First-principles data

Task: estimate the r²SCAN result for an O atom (bonded to 1 In, 1 Ga and 1 Zn; 4.00 Å from the defect) at interstitial H (charge -1; as a hydroxyl; nearest metals Zn at 2.4 Å, Zn at 2.4 Å, Ga at 2.7 Å, In at 3.0 Å and Zn at 3.4 Å) in amorphous InGaZnO4 of low density (5.24 g/cm³) (remark: such values missed their lab check; a learned potential made the glass; metals trap two of the electrons, and in HSE06 such forms are almost never as stable as charge +1; includes a lasting rearrangement of the glass).
Answer: ¹⁷O C_Q 6.00 MHz and electric field gradient asymmetry parameter 0.23